the isolated neutral Ni–Rh diatomic system (lowest electronic state found, relative to the separate atoms) was studied in scalar-relativistic CCSD(T) (remark: not checked against measurements), where its pair interaction energy at an interatomic distance of 0.7 Å equals 558.4 eV, its pair interaction energy at an interatomic distance of 0.8 Å equals 319.5 eV, its pair interaction energy at an interatomic distance of 0.9 Å equals 190.7 eV, its pair interaction energy at an interatomic distance of 1 Å equals 116.2 eV, its pair interaction energy at an interatomic distance of 1.1 Å equals 70.95 eV and its pair interaction energy at an interatomic distance of 1.2 Å equals 42.96 eV.
Within scalar-relativistic CCSD(T), the isolated neutral Rh–In diatomic system (lowest electronic state found, relative to the separate atoms) (remark: not checked against measurements) is found to have a pair interaction energy at an interatomic distance of 1.5 Å of 26.54 eV, a pair interaction energy at an interatomic distance of 1.6 Å of 15.95 eV, a pair interaction energy at an interatomic distance of 1.8 Å of 4.578 eV, a pair interaction energy at an interatomic distance of 2 Å of -0.058 eV and a pair interaction energy at an interatomic distance of 2.2 Å of -1.648 eV.
the isolated neutral Cs–Re diatomic system (lowest electronic state found, relative to the separate atoms) was studied in scalar-relativistic PBE0 (remark: not checked against measurements; lacks spin-orbit coupling, which matters here), where its pair interaction energy at an interatomic distance of 2 Å equals 4.662 eV, its pair interaction energy at an interatomic distance of 2.2 Å equals 2.173 eV, its pair interaction energy at an interatomic distance of 2.4 Å equals 0.870 eV, its pair interaction energy at an interatomic distance of 2.6 Å equals 0.211 eV, its pair interaction energy at an interatomic distance of 2.8 Å equals -0.164 eV and its pair interaction energy at an interatomic distance of 3 Å equals -0.353 eV.
the isolated neutral Ga–Pb diatomic system (lowest electronic state found, relative to the separate atoms) was studied in scalar-relativistic PBE0 (remark: not checked against measurements), where its pair interaction energy at an interatomic distance of 0.8 Å equals 554.4 eV, its pair interaction energy at an interatomic distance of 0.9 Å equals 343.0 eV and its pair interaction energy at an interatomic distance of 1 Å equals 214.1 eV.